Simulation summary

[ωB97M-V/SMD//B3LYP-D4] aqueous Si(OH)-Si at a corner of a ten-atom cage cut from silicon and capped with H, as on a (111) face, before any attack on the bond shown by the dash: Si(central)–Si(leaving) Wiberg index = 0.97, central Si atomic charge (IAO) = 0.55 e, intrinsic atomic orbital (IAO) charge of the departing silicon = 0.21 e, E_HOMO = -9.051 eV, lowest unoccupied molecular orbital (LUMO) energy (state may be diffuse) = 0.163 eV
[ωB97M-V/SMD//B3LYP-D4] the second transition state in the aqueous cleavage of the Si-Si bond of SiH2(SiH3)-SiH3 (a cluster model of silicon) by water (helped by ethylenediamine), 3 further explicit waters, etchant at 1 mol/L, associative path; at this point: Si-Si breaks: Si(central)–Si(leaving) Wiberg index = 0.46, central Si atomic charge (IAO) = 0.68 e, intrinsic atomic orbital (IAO) charge of the departing silicon = -0.08 e